First-principles data

| crystal | symmetry | system | theory | work function [eV] |
|---|---|---|---|---|
| (210)-oriented orthorhombic platinum monogermanide surface | - | - | r²SCAN | 5.01 |
| Cu2NiSiTe4 | I-42m | (110) surface | r²SCAN | 5.00 |
| (100)-oriented HfRuIrIn surface | F-43m | - | GGA-PBEsol | 3.99 |
| SrCa2CuZn2Si3 | Cmcm | (011) surface | LDA | 3.82 |
| V5B12 | C2/m | (100) surface | r²SCAN | 4.83 |
| (130)-oriented Zr₃CuN surface | Cmcm | - | r²SCAN | 3.70 |
| (031)-oriented La₅Sc surface | Cmcm | - | LDA | 3.27 |
| (001)-oriented SrMgSi surface | P4/nmm | - | r²SCAN | 1.74 |
| (210)-oriented WNiB surface | Pnma | no spin | GGA-PBEsol | 5.06 |
| (10-11)-oriented Er₂RhSi₃ surface | P6₃/mmc | - | r²SCAN | 3.88 |
| (130)-oriented ScCu surface | Cmcm | - | r²SCAN | 3.45 |
| Co5Pt6Si | P-3m1 | (0001) surface | r²SCAN | 4.98 |